{"formula": "Mo at the Σ11 (113)[11̄0] STGB in fcc Cu", "case": "substituting for Cu, 3.14 solute atoms per nm²", "xc": "PBEsol + Landauer transport", "remark": "the same calculation in r2SCAN missed its lab check on pure metals' clean boundaries; what a magnetic solute adds depends strongly on the functional; the functionals differ on the solute's moment; may not be converged; its magnetic state is unsure", "increase in resistance-area product over the clean boundary [fΩ m²]": 0.895, "ASR (area-specific resistance) [fΩ m²]": 0.961, "average probability of electron reflection [%]": 52.2, "ballistic Landauer conductance per unit area [×10¹⁵ S/m²]": 0.5431}
{"formula": "low-density amorphous InGaZnO₄ (5.53 g/cm³)", "case": "O atom (bonded to 1 In, 2 Ga and 1 Zn; 3.40 Å from the defect) at an O vacancy (charge +2; the missing O was bonded to 2 In, 1 Ga and 1 Zn; nearest metals Ga at 2.2 Å, In at 2.3 Å, In at 2.6 Å, Zn at 3.7 Å and Zn at 3.7 Å)", "xc": "r2SCAN", "remark": "such values missed their lab check; a learned potential made the glass; includes a lasting rearrangement of the glass", "C_Q (e²qQ/h) of ¹⁷O [MHz]": -3.89, "electric-field-gradient (EFG) asymmetry η": 0.80}
{"formula": "W impurity at the (112̄2) symmetric tilt boundary with [11̄00] tilt axis in hexagonal close-packed Ru", "case": "one solute atom per 0.95 nm²", "xc": "r2SCAN", "remark": "this method missed its lab check", "E_seg at the most favorable segregation site, relative to a substitutional site in bulk Ru (negative if bound) [eV]": -0.16}
{"formula": "amorphous Si3N4 with 4.3 NH2 and 4.3 NH per nm²", "case": "etch step (*N)2SiF2 + H2O(g) → (*N)SiF2(OH) + *NH (H2O breaking the Si-N back bond; once the site has reacted with 1 HF; the site also has a dative bond to *NH), at the Si that starts bonded to F at 1.64, F at 1.68, N at 1.86, N at 1.96 and N at 1.97 Å, whose 1.96 Å bond breaks, 1.16 nm² cell", "xc": "r²SCAN+rVV10", "remark": "not checked against measurements; its edge-sharing tetrahedra may be unusually reactive; one patch of a glass that a learned potential made; one site of one small amorphous model; other bonds change too; the surface is metastable, as it has a lower form", "reaction energy ΔE_r (product relative to isolated reactants) [eV]": -1.48}
{"formula": "methylated a-SiO₂ slab modeling SiOCH, bearing 2.8 Si-CH₃ groups and 1.4 OH groups per nm²", "case": "reaction O-H* + HfCp2Me2 → O-Hf(C5H5)Me2* + CpH (HfCp2Me2 = bis(cyclopentadienyl)dimethylhafnium), 1.45 nm² cell, gas at 10 Pa", "xc": "transition-state theory on rev-vdW-DF2//r²SCAN+rVV10", "remark": "this method missed its lab check on sticking probabilities; one patch of a glass that a learned potential made; the slab may have a lower form; with estimated vibrations", "log10 of the site-normalised net rate (s⁻¹) at 150 °C, parallel reactions not considered": -9.1, "log10 of the site-normalised net rate (s⁻¹) at 250 °C, parallel reactions not considered": -7.9, "log10 of the site-normalised net rate (s⁻¹) at 350 °C, parallel reactions not considered": -7.1, "log10 of the site-normalised net rate (s⁻¹) at 450 °C, parallel reactions not considered": -6.5}
{"formula": "clean Si(100)-p(2×2) surface with asymmetric dimers", "case": "O atom (in OH; bonded to H, and to Si of the surface) of reacted acetylacetone (enol) (split into C5H7O (on Si) and OH (on Si)), coverage 0.85 per nm²", "xc": "r²SCAN+rVV10", "remark": "other products may be lower", "bonded O–H distance [Å]": 0.96, "adsorbate–substrate bond distance d(O–Si) [Å]": 1.66, "height h above the top non-H atom of the adsorbate-free slab [Å]": 1.2}
{"formula": "reaction of adsorbed MoI with adsorbed H to give adsorbed Mo and adsorbed HI on the (111) surface of molybdenum", "xc": "optB88-vdW//rev-vdW-DF2", "remark": "this method puts whole depositions too far uphill", "energy change of the surface reaction, each species adsorbed on its own [eV]": 2.34}
{"formula": "gallium monoarsenide", "sg": "F4̄3m, No. 216", "case": "As substituting for Ga at the Ga core of an intrinsic (vacancy-type) Frank partial, Burgers vector 1/3⟨111⟩, line along ⟨110⟩, fault plane (111), lowest core structure found, one defect per 16.0 Å of line", "xc": "HSE06 on r²SCAN geometries", "remark": "the same calculation in r2SCAN missed its lab check in Si", "binding energy to the dislocation (positive = attractive) at a Fermi level 0.1 eV above the VBM [eV]": 1.39, "binding energy to the dislocation (positive = attractive) at a Fermi level 1.22 eV above the VBM [eV]": 2.99}